First-principles data

A15 Fe (space group Pm-3n), double counting: fixed, kelvin: 600
functional: r2SCAN+DMFT at 600 K with a fixed double counting, paramagnetic
charge gap of the paramagnetic DMFT solution: 0.0 eV
largest long-lived local moment along one axis in paramagnetic DMFT: 1.63 Bohr magnetons
largest DMFT instantaneous local moment m_inst along the spin quantisation axis: 2.31 Bohr magnetons
experiment: Fe (Im-3m): band gap = 0 eV (a metal, no gap)

ordered Mg0.5Cd0.25Zn0.25Te (space group P-42m)
functional: HSE06 hybrid DFT
calculated band gap: 2.5 eV

ordered TiOs2Sn0.5Ge0.5 (space group P4/mmm)
functional: r2SCAN meta-GGA
mass density: 14.68 g/cm^3
energy relative to the most stable decomposition products: 63 meV per atom
atomization energy per atom: 6.48 eV atom⁻¹

FeIr2 (space group Immm)
functional: r2SCAN meta-GGA
shear modulus: 140 GPa
Young's modulus: 359 GPa

CaZrBi2 (space group P-3m1), (10-10) surface
functional: r2SCAN meta-GGA
r2SCAN-calculated energy of nondissociative adsorption of NH3: -1.07 eV

ZrFe3 (10-11) (space group R-3m)
functional: r2SCAN meta-GGA
surface energy: 2.4 J/m2

Ti4Re3Pd (103) (space group P4/mmm)
functional: r2SCAN meta-GGA
surface energy: 3.0 J/m2

BaMn3Ti18O38 (space group R-3)
functional: r2SCAN+U
surface oxygen vacancy formation energy: 4.77 eV

Y3CuO (space group Cmcm)
functional: r2SCAN meta-GGA
E_surf for the lowest-energy termination of the most easily formed face: 1.00 J/m2
Φ (lowest-energy face, lowest-energy termination): 3.12 eV

Sc2BiSe (space group R-3m)
functional: r2SCAN meta-GGA
formation enthalpy: -1.3 eV atom⁻¹

ordered Al2Ge0.5Si0.5Te (110) (space group I-42m)
functional: r2SCAN+rVV10
surface energy: 0.9 J/m2

TmV17B36 (space group Pmmm)
functional: r2SCAN meta-GGA
cell volume per atom: 8 Å3/atom

CsSc3Te4 (space group R-3m)
functional: r2SCAN meta-GGA
cell volume per atom: 31 Å3/atom

Ti12Ta6Sn5C12Sb4 (space group P-62m), (0001) surface
functional: r2SCAN meta-GGA
vacuum work function: 5.0 eV

Zn4TeO7 (210) (space group F-43m)
functional: r2SCAN meta-GGA
remark: may be polar
surface energy: 1.0 J/m2

Ta6Au2C3 (space group R-3m), compare: mixture
functional: RPBE against the same mixture relaxed again
RPBE energy relative to the mixture of competing phases: 16 meV per atom